Simulation summary

Calculations on an O atom (neighbours Ga at 1.88 Å (which has 4 O), Ga at 1.90 Å (5 O), In at 2.10 Å (5 O)) in a-InGaZnO₄ (cooling rate 3 K/ps) (no defects, quench #5, broadening = 1 eV, energy calibrated to expt. ZnO peak) with r²SCAN with half a core hole (remark: not checked against measurements; a learned potential made the glass) yield an O K-edge XANES peak height (absolute cross section, peak 1 of 2) of 1.39 Mb and an O K-edge absorption cross section at the 2nd of 2 peaks of 0.92 Mb.